First-principles data

free-standing ZrO2 slab (parent phase: non-polar orthorhombic Pbcn, orientation: (111), cation layers: 2), indexed on a 5.0 × 5.6 × 5.2 Å cell, bare | one-shot HSE06 on r²SCAN+rVV10 orbitals and geometries (remark: not checked against measurements) | energy of the parent bulk crystal relative to the bulk monoclinic (P21/c) phase: 108.6 meV per cation
free-standing Hf0.5Zr0.5O2 slab (parent phase: non-polar orthorhombic Pbcn, orientation: (011), cation layers: 5), indexed on a 4.9 × 5.7 × 5.2 Å cell, Hf and Zr in alternate planes, bare | PBEsol on r²SCAN+rVV10 geometries (remark: not checked against measurements) | energy of the parent bulk crystal relative to the bulk monoclinic (P21/c) phase: 146.2 meV per cation
Pca2_1 HfO2 (101) slab in vacuum (8 cation layers), polar axis c, with 2 × (OH⁻ added on the positive face and H⁺ added on the negative face) per 36 Å² cell | r²SCAN on r²SCAN+rVV10 geometries (remark: not checked against measurements) | energy of the parent bulk crystal relative to the bulk monoclinic (P21/c) phase: 61.7 meV per cation